Pd2PtB2 in C2; DFT (PBEsol); formation energy per atom -0.22 eV atom⁻¹
Ag2CuPbSe4 in I-4; GAM (remark: doubtful: it includes the strain energy of another functional's geometry); formation energy per atom -0.01 eV atom⁻¹
Sn3S3Se2Te in P3m1; DFT-LDA (remark: doubtful: it includes the strain energy of another functional's geometry); formation energy per atom -0.35 eV atom⁻¹
BS in P63mc; SevenNet-l3i5 (machine-learned potential) (remark: doubtful: it includes the strain energy of another functional's geometry); formation energy per atom 0.49 eV atom⁻¹
Ti4Pd2Si3Ge in Amm2; DFT (PBEsol); formation energy per atom -0.82 eV atom⁻¹
Ag7Cu in I4/mmm; optB88-vdW (remark: doubtful: it includes the strain energy of another functional's geometry); formation energy per atom 0.07 eV atom⁻¹
CaTcF6 in Fm-3m; PET-MAD-S 1.6 (machine-learned potential); formation energy per atom -2.89 eV atom⁻¹
YCuF6 in R-3m; DFT (r2SCAN); formation energy per atom -2.92 eV atom⁻¹
Sr2Cu2BiSb in P-4m2; hybrid DFT (HSE06); formation energy per atom -0.62 eV atom⁻¹
HfTi2GeO8 in Cmmm; DFT (r2SCAN); formation energy per atom -3.08 eV atom⁻¹
AgCd5 in I4/mcm; hybrid DFT (HSE06); formation energy per atom -0.01 eV atom⁻¹
CoRu2Cu in P4/mmm; DFT (PBEsol); formation energy per atom 0.26 eV atom⁻¹
RbAlSe2O8 in P-3m1; PBEsol+D3 (remark: doubtful: it includes the strain energy of another functional's geometry); formation energy per atom -1.09 eV atom⁻¹
HgGa4As4Se in R3m; DFT-LDA (remark: doubtful: it includes the strain energy of another functional's geometry); formation energy per atom -0.30 eV atom⁻¹
MnCo4Al2In in Pmmm; DFT (PBEsol); formation energy per atom -0.23 eV atom⁻¹
Mn4Fe2PbSi in P-4m2; DFT (r2SCAN) (remark: doubtful: it includes the strain energy of another functional's geometry); formation energy per atom 0.25 eV atom⁻¹
HfCu6Sb in P4/mmm; DFT (r2SCAN); formation energy per atom 0.04 eV atom⁻¹
K2CdTiO4 in I-4; DFT (PBEsol); formation energy per atom -2.09 eV atom⁻¹
CdTaNi2 in P4/mmm; SevenNet-l3i5 (machine-learned potential); formation energy per atom -0.12 eV atom⁻¹
Sc6SnGeTe4 in C2/m; DFT (r2SCAN); formation energy per atom -1.18 eV atom⁻¹
CdClI in C2/m; HSE06+D3(BJ) (remark: doubtful: it includes the strain energy of another functional's geometry); formation energy per atom -1.12 eV atom⁻¹
AuAl3In2Se8 in P-4; DFT (r2SCAN); formation energy per atom -0.77 eV atom⁻¹
AgGa4AlSe8 in P-42m; MACE-MPA-0+D3(BJ) (machine-learned potential); formation energy per atom -0.59 eV atom⁻¹
Mn3NiAl4 in C2/m; DFT (PBEsol); formation energy per atom -0.33 eV atom⁻¹